First-principles data

With r2SCAN+rVV10, we obtain for a MnPd(001) (P4/mmm)/InGaP2(001) (P-4m2) [zincblende (100)] stack a shortest interatomic distance across the interface of 2.42 Å and an interface dipole (ID) of -0.52 eV.
Calculations on O-terminated PdCoO2(0001) covered by Ca(111) with r2SCAN+rVV10 yield an equilibrium interface separation d_eq of 1.49 Å.
With r2SCAN, we obtain for the TaSi2/Si(111) interface, with segregated Y an interfacial energy per unit area (γ_int) of 1.33 J m⁻².
Calculations on the VPt/c-BN(001) interface with r2SCAN with HSE06 band edges (remark: this method failed its lab check) yield an n-type SBH of 3.27 eV and a p-type SBH of 2.51 eV.
With r2SCAN+rVV10, we obtain for Cu(111) on Ga-ended Ti2GaC(0001) (211 MAX structure) an interface separation energy of 3.13 J m⁻², a work of adhesion (capped at twice the metal surface energy) of 3.13 J m⁻², a θ_c of 47 degrees and an equilibrium interface separation d_eq of 2.05 Å.
With r2SCAN+rVV10, we obtain for a Ta4N5(001) (I4/m)/SiO2(001) (P4_12_12) stack a shortest interatomic distance across the interface of 1.73 Å and an interface dipole (ID) of -3.78 eV.
Calculations on a-Ge0.6Mg0.4O1.37N0.15 on GaN with r2SCAN (remark: a learned potential made the glass) yield a density ρ of the insulating film of 3.839 g/cc and an electronic dielectric constant of the gate insulator of 2.988.
With r2SCAN+rVV10 with HSE06 band edges, we obtain for CaZn2P2(0001) (P-3m1) on GaP(111)B (F-43m) a valence band offset of CaZn2P2 with respect to GaP of 0.68 eV and a conduction band offset of CaZn2P2 with respect to GaP of -0.04 eV.
With r2SCAN+rVV10, we obtain for a ZnAl2S4(110) (Fd-3m)/LiZnN(110) (F-43m) stack a work of separation per unit area of 1.13 J m⁻², a shortest interatomic distance across the interface of 1.81 Å and an interface dipole (ID) of 0.36 eV.
With r2SCAN+rVV10 with HSE06 band edges, we obtain for the Ru2Si(100) (Pnma)/In2S3(001) (I4_1/amd) contact (remark: this method failed a lab check: a barrier's change between two metals on one substrate) an n-type SBH of 0.22 eV and a p-type SBH of 1.71 eV.
Calculations on the interface between Ca3Sb and a-ZrO2 with r2SCAN with HSE06 band edges (remark: a learned potential made the glass; doubtful) yield a p-type SBH of 4.335 eV.
Calculations on a ScAs(100) (Fm-3m)/Te(10-10) (P3_121) stack with r2SCAN+rVV10 (remark: this method failed a lab check: work of separation) yield a work of separation per unit area of 0.48 J m⁻².